Calculated properties

| Compound | Method | Shortest bond between an Ru atom of the adsorbate and an Ru atom of the surface [Å] | Shortest F-Ru distance (adsorbate F, surface Ru) [Å] | Shortest O-Ru distance (adsorbate O, surface Ru) [Å] | Longest ruthenium-fluorine bond length in the adsorbate [Å] | d(Ru–O) in the adsorbate [Å] | d(O–H) in the adsorbate [Å] |
|---|---|---|---|---|---|---|---|
| Ru(OH)F4 adsorbed on Ru(0001) | rev-vdW-DF2 | 2.53 | 2.09 | 2.09 | 2.11 | 2.00 | 0.98 |